Simulation summary

According to rev-vdW-DF2, the band of the symmetric C-H stretch of CH2 bonded to two C (mixed with the symmetric C-H stretch of CH3 bonded to C; one mode per cell) at the reacting site before the step O-H* + O-Si(nPr)Cl2* → (O)2Si(nPr)Cl* + HCl (earlier: Si(nPr)Cl3 binds at O-H and loses Cl as HCl) on amorphous SiO2 with 4.1 OH/nm² (computational cell 1.5 nm² in area) (remark: such values missed their lab check in r2SCAN+rVV10; one small patch, and a learned potential made the glass) has a harmonic wavenumber of 2938 cm^-1.